First-principles data

At the SCAN level, cubic Ir7Fe (Fm-3m, #225) (remark: not the ground state) shows a spin polarisation near the Fermi level of -0.85 % and a largest spin moment on one atom of 3.480 μB.

At the GGA-PBEsol level, tetragonal Cu2PdCoN (P4/mmm, #123) (under biaxial strain of -1.5% in the (001) plane) shows a spin polarisation near the Fermi level of -63.72 %, a largest spin moment on one atom of 1.248 μB and a mean in-plane stress, positive in tension of -5.258 GPa.

According to HSEsol, orthorhombic ordered EuCo2As0.5P1.5 (Amm2, #38) has a spin polarisation near the Fermi level of 18.27 % and a largest spin moment on one atom of 6.866 μB.

According to GGA-PBEsol, orthorhombic AlGaZn2Ce (Imm2, #44) has a spin polarisation near the Fermi level of 79.04 % and a largest spin moment on one atom of 0.637 μB.

According to BEEF-vdW, hexagonal CoTiGe (P-62m, #189) ((0001)-plane biaxial strain: +3.6%, cell clamped out of plane) has a spin polarisation near the Fermi level of 9.82 %, a largest spin moment on one atom of 0.562 μB, an energy relative to the unstrained cell of 34.12 meV/atom and a mean in-plane stress, positive in tension of 10.23 GPa.

According to AM05, cubic SnCoMn2 (F-43m, #216) (under biaxial strain of -2% in the (111) plane) (remark: doubtful: the run may have ended in a false, metastable or unconverged electronic or spin state) has a spin polarisation near the Fermi level of -57.86 % and a largest spin moment on one atom of 3.175 μB.

At the r²SCAN level, hexagonal AlNbMn (P63/mmc, #194) (in the TiNbAl lattice) shows a spin polarisation near the Fermi level of 7.97 % and a largest spin moment on one atom of 3.646 μB.

According to GGA-PBEsol, rhombohedral RuPdF6 (R-3, #148) (under biaxial strain of -0.5% in the (0001) plane) (remark: doubtful: a missing or small moment may come from starting with too little spin, or none) has a spin polarisation near the Fermi level of 14.44 %.

According to HSE, monoclinic NiAg4 (C2/m, #12) (remark: doubtful) has a spin polarisation near the Fermi level of -4.11 % and a largest spin moment on one atom of 1.022 μB.

At the GGA-PBEsol level, rhombohedral FeInNAs (R3m, #160) (remark: doubtful) shows a spin polarisation near the Fermi level of -20.95 %.

According to r²SCAN, cubic PdV6Sb (Pm-3, #200) has a spin polarisation near the Fermi level of 1.93 % and a largest spin moment on one atom of 0.435 μB.

At the r2SCAN-L level, Ni7Ag (Fm-3m) (on the lattice of Pd7Ag) shows a spin polarisation near the Fermi level of -81.49 % and a largest spin moment on one atom of 0.855 μB.

At the r²SCAN level, ZrTaFe2 (P4/mmm) (remark: doubtful) shows a spin polarisation near the Fermi level of 15.23 %.

According to LDA, cubic Co2Ge (Fm-3m, #225) (remark: doubtful) has a spin polarisation near the Fermi level of -48.58 % and a largest spin moment on one atom of 0.479 μB.

According to LDA, tetragonal Au4Rh4Pt (I4/mmm, #139) has a spin polarisation near the Fermi level of -6.92 % and a largest spin moment on one atom of 0.422 μB.

According to HSE, Sr4CoAu (P4/mmm) (remark: doubtful) has a spin polarisation near the Fermi level of -4.77 %.

At the optB88-vdW level, MnAg2 (P4/nmm) (remark: not the ground state; doubtful) shows a spin polarisation near the Fermi level of 12.01 %.

At the HSE level, tetragonal InTi2LaC (P4/mmm, #123) (in the LaTi2AlC lattice) shows a spin polarisation near the Fermi level of 43.50 % and a largest spin moment on one atom of 0.788 μB.

According to TM, orthorhombic In4Co (Ccce, #68) (in the CoSn4 lattice) (remark: doubtful) has a spin polarisation near the Fermi level of -19.69 % and a largest spin moment on one atom of 0.473 μB.

According to mTASK, Re2SSeTe2 (P3m1) (remark: doubtful) has a spin polarisation near the Fermi level of 74.64 %.

According to LDA, Pt7Ni (Fm-3m) has a spin polarisation near the Fermi level of -22.77 % and a largest spin moment on one atom of 0.793 μB.

According to HSE, L12-ordered Pt3Ni (remark: doubtful) has a spin polarisation near the Fermi level of -43.38 %.

At the r²SCAN level, Hf3V3C5N (P4/mmm) (remark: doubtful) shows a spin polarisation near the Fermi level of 36.51 %.

According to HSE12, tetragonal V3Zr3C5N (P4/mmm, #123) (remark: doubtful) has a spin polarisation near the Fermi level of 39.43 %.